DFT-PBEsol predicts that monoclinic Al4N3P in Pm (+3% (001) biaxial strain, out-of-plane dimension fixed) has a lowest optical phonon frequency at Γ (imaginary shown as negative) of 159.7 cm^-1.
DFT (LDA) gives LiSr2NS in P4/mmm a lowest optical phonon frequency at Γ (imaginary shown as negative) of 23.77 cm^-1.
DFT (LDA) gives SnGe in P3m1 a lowest optical phonon frequency at Γ (imaginary shown as negative) of 38.63 cm^-1.
DFT-HSE06 predicts that tetragonal Sn7Pd5 in I4mm has a lowest optical phonon frequency at Γ (imaginary shown as negative) of 57.13 cm^-1.
EAM (force field) predicts that tetragonal Pd3W in I4/mmm (at 10 GPa) has a lowest optical phonon frequency at Γ (imaginary shown as negative) of 126.3 cm^-1.
MACE-MPA-0 (machine-learned potential) gives rhombohedral Fe2LaSi in R-3m a lowest optical phonon frequency at Γ (imaginary shown as negative) of 55.64 cm^-1.
DFT-PBEsol predicts that YAgTe2 in Pmm2 has a lowest optical phonon frequency at Γ (imaginary shown as negative) of 27.91 cm^-1.
DFT-PBEsol predicts that tetragonal ordered AlAs0.875Sb0.125 in P-4m2 has a lowest optical phonon frequency at Γ (imaginary shown as negative) of 72.53 cm^-1.
DFT-r2SCAN gives C15 Cr2Nb in Fd-3m (+0.5% isotropic strain within the (001) plane) a lowest optical phonon frequency at Γ (imaginary shown as negative) of 194.9 cm^-1.
DFT-PBEsol predicts that monoclinic ZnCd3Se3Te in Cm (ε_[100] = +1.5%, uniaxial) has a lowest optical phonon frequency at Γ (imaginary shown as negative) of 29.19 cm^-1.
DFT (LDA) predicts that hexagonal PdKCsGe2 in P-6m2 has a lowest optical phonon frequency at Γ (imaginary shown as negative) of 23.91 cm^-1.
DFT-HSE06 predicts that cubic InSr3O in Pm-3m has a lowest optical phonon frequency at Γ (imaginary shown as negative) of 79.95 cm^-1.
MACE-MPA-0 (machine-learned potential) predicts that rhombohedral TiLa2CaO6 in R-3 has a lowest optical phonon frequency at Γ (imaginary shown as negative) of 42.28 cm^-1.
GFN1-xTB (tight binding) predicts that orthorhombic ordered Ge0.5Si2.5C in Pmm2 (ε_[100] = +1.2%, uniaxial) has a lowest optical phonon frequency at Γ (imaginary shown as negative) of 102.2 cm^-1.
DFT-HSE06 gives tetragonal CdPb4S3Se2 in I4mm a lowest optical phonon frequency at Γ (imaginary shown as negative) of -39.10 cm^-1.
r2SCAN+D3(BJ) gives orthorhombic nitrosyl fluoride (NOF) in P2_12_12_1 (at 3 GPa) (remark: doubtful: the cells may differ in a second way, such as a distortion that only some of them made, so their differences needn't come from the stated change) a lowest optical phonon frequency at Γ (imaginary shown as negative) of 60.54 cm^-1.